Simulation summary

| Formula | System | Method | Remark | Shift of the top interface's electron barrier from the stoichiometric interface's [eV] |
|---|---|---|---|---|
| short-circuited TiN(111)/Al₀.₆₇Sc₀.₃₃N(0001)/TiN(111) capacitor with a wurtzite film and Ti-terminated electrodes | 8 cation planes thick, ordered alloy with zigzag chains of the rarer cation, rock-salt TiN strained to fit the film, abrupt single-domain model, with 1 N removed and 1 O added for each outermost cation at its top interface, polarized away from the top interface | PBEsol on r²SCAN+rVV10 geometries | not checked against measurements; the electrode is strained by up to 5.6% | 0.27 |
| a shorted capacitor of polar (Pca21) Hf0.5Zr0.5O2 (001) between Ti-ended TiN(111) electrodes | 8 cation planes thick, ordered alloy, rock-salt TiN strained to fit the film, abrupt single-domain model, polarization counted from cubic fluorite, with Hf in place of all the outermost cations at its top interface, polarized toward the top interface | LDA on r²SCAN+rVV10 geometries | not checked against measurements; the reference film became distorted at an interface | 0.56 |
| shorted FeCAP made of (001)-oriented Pca21 Hf₀.₅Zr₀.₅O₂ and (100)-oriented, oxygen-terminated RuO₂ electrodes | 8 cation planes thick, ordered alloy, rutile RuO2 strained to fit the film, abrupt single-domain model, polarization counted from cubic fluorite, with 1 O removed for each outermost cation at its top interface, polarized toward the top interface | LDA on r²SCAN+rVV10 geometries | not checked against measurements; an electrode reconstructed; sensitive to spin in the reference capacitor; the reference film became distorted at an interface | 0.27 |